Calculated properties

Formula	Functional	Remark	Result
a-Te31Ge30Se30Ga9	DFT-r2SCAN	a learned potential made the glass	static dielectric constant 19.142
a-In2O3-SnO2-Al2O3-HfO2 (26.4 mol% In2O3, 12.5 mol% Al2O3 and 11.1 mol% HfO2, balance SnO2)	r²SCAN+rVV10	a learned potential made the glass	electronic dielectric constant 4.12; static dielectric constant 14.7
a-SiO2-P2O5-K2O (20 mol% P2O5 and 13.3 mol% K2O, balance SiO2)	r²SCAN+rVV10	a learned potential made the glass	harmonic heat capacity (100 K) 0.306 J/(g K); harmonic heat capacity (150 K) 0.443 J/(g K); harmonic heat capacity (200 K) 0.556 J/(g K); harmonic heat capacity (250 K) 0.650 J/(g K); harmonic heat capacity (300 K) 0.728 J/(g K); harmonic heat capacity (400 K) 0.848 J/(g K)
a-Si0.41Al0.3La0.29ON0.47	r²SCAN+rVV10	a learned potential made the glass	mean Born charge (Al) 2.68 e; mean Born charge (La) 4.01 e; mean Born charge (N) -2.42 e; mean Born charge (O) -2.10 e; mean Born charge (Si) 3.11 e
a-Se68Ge16As9Si7	r²SCAN+rVV10	a learned potential made the glass	mean Born charge (As) 1.44 e; mean Born charge (Ge) 2.34 e; mean Born charge (Se) -0.98 e; mean Born charge (Si) 2.34 e
a-Te51As34Ge15	r²SCAN+D3	a learned potential made the glass	formation energy 0.087 eV/atom
Hf0.47Zr0.3Al0.23O1.126N0.506 glass	r²SCAN+rVV10	a learned potential made the glass	density 7.294 g/cm³; Young's modulus 164.171 GPa; mean coordination of the cations 5.741; mean bond length 2.091 Å; formation energy -2.933 eV/atom
Co42Fe27Ta18Ni13 metallic glass	DFT-r2SCAN	a learned potential made the glass	harmonic heat capacity (100 K) 0.182 J/(g K); harmonic heat capacity (150 K) 0.239 J/(g K); harmonic heat capacity (200 K) 0.266 J/(g K); harmonic heat capacity (250 K) 0.281 J/(g K); harmonic heat capacity (300 K) 0.290 J/(g K); harmonic heat capacity (400 K) 0.299 J/(g K)